DFT results

1. O-for-N substitution in the TiN(001)/a-HfO2/TiN(001) stack (excess O: 5.2 nm⁻²), at interface 1, in the electrode monolayer next to the oxide, with 1 Hf–defect and 5 Ti–defect bonds, 8.6×10¹³ cm⁻²: DFT (r2SCAN) (remark: one site in one model; only its sign was checked against measurements) shift in electron barrier height (positive if the EWF increases) -0.09 eV